Calculated properties

At the DFT (PBEsol) level, tetragonal Co$_4$WAl$_5$ [P4/mmm] shows a bulk modulus B of 193 GPa. At the PET-OMat-S (machine-learned potential) level, rhombohedral Mn$_3$CrHf$_2$ [R-3m] (biaxial ε$_∥$ = +1.2%, (10-10) plane) shows a V/N of 14.5 Å³/atom. At the DFT (r2SCAN) level, trigonal Al$_2$NbZr$_3$C$_2$ [P3m1] ((0001) biaxial strain, ε$_∥$ = +2%, ε$_⊥$ = 0) shows a N(E) within ~0.2 eV of E$_F$ of 0.364 states/eV per atom, a strain-induced change in total energy of 13.33 meV per atom and a half-trace of the in-plane stress tensor (compression negative) of 6.243 GPa. According to TM, CsCl-type GaRu (biaxial ε$_∥$ = -1.5%, (001) plane) has a N(E) within ~0.2 eV of E$_F$ of 0.849 states/eV per atom, an average Fermi velocity of 4.978 10⁵ m/s, a strain-induced change in total energy of 6.616 meV per atom and a half-trace of the in-plane stress tensor (compression negative) of -4.988 GPa. According to r2SCAN+D3(BJ), monoclinic Al$_5$AgIrY [C2/m] (+2% [010] uniaxial strain) has a V/N of 18.0 Å³/atom. According to hybrid DFT (HSE06), tetragonal Ag$_6$TaSb [P4/mmm] (remark: doubtful: it relaxed to a cell whose proportions differ from the given one's by over 8%) has an enthalpy of formation of 0.31 eV atom⁻¹. At the DFT (PBEsol) level, rhombohedral PtRh$_3$Ca$_2$ [R-3m] (under an applied pressure of 5 GPa) shows a N(E) within ~0.2 eV of E$_F$ of 0.773 states/eV per atom. At the DFT (r2SCAN) level, Ti6CuRhPt4 [Fmmm] shows a N(E) within ~0.4 eV of E$_F$ of 1.002 states/eV per atom. According to DFT (r2SCAN), monoclinic Cd$_2$Pb$_4$Te$_5$Se [C2/m] ((001) biaxial strain, ε$_∥$ = -3%, ε$_⊥$ = 0) has a strain-induced change in total energy of 19.14 meV per atom and a half-trace of the in-plane stress tensor (compression negative) of -3.434 GPa. At the DFT (r2SCAN) level, trigonal Al$_9$Cu$_4$Ni$_2$ [P-3m1] (under an applied pressure of 5 GPa) shows a lattice parameter along the a axis of 4.034 Å, a lattice constant c of 14.52 Å, a mass per unit volume of 4.987 g/cm3, an average nearest-neighbor distance of 2.393 Å, a shortest Ni nearest-neighbour distance of 2.367 Å and a longest center-to-vertex distance in the Ni coordination polyhedron of 2.722 Å. At the MACE-MPA-0 (machine-learned potential) level, B6P3AsSb2 [P3m1] shows a G$_H$ of 61.80 GPa, a Hill-averaged Young's modulus of 162.5 GPa, an elastic modulus C$_{11}$ of 218.4 GPa, an elastic modulus C$_{12}$ of 93.41 GPa, an elastic modulus C$_{13}$ of 100.8 GPa and an elastic modulus C$_{33}$ of 305.2 GPa. According to PET-MAD-S 1.6 (machine-learned potential), tetragonal AlZn$_2$Hf$_5$ [I4/mmm] has a bulk modulus B of 107 GPa. At the DFT (PBEsol) level, tetragonal BeCa$_3$N$_2$O [P4/mmm] shows an effective mass of electrons of 0.35 m₀. At the r2SCAN+rVV10 level, tetragonal In$_4$Cr$_2$Ca [I4/mmm] (remark: not the ground state) shows a V/N of 22.0 Å³/atom. At the hybrid DFT (HSE06) level, rhombohedral Ni$_2$Co$_3$ [R-3m] shows a net spin moment of 1.50 μ_B/atom. In the lab, Co0.6Ni0.4 (alloy, Fm-3m) shows a saturation moment per atom of 1.33 μB. At the MS0 level, monoclinic Ba$_2$N$_6$BrCl [Pm] shows a calculated direct band gap of 4.793 eV.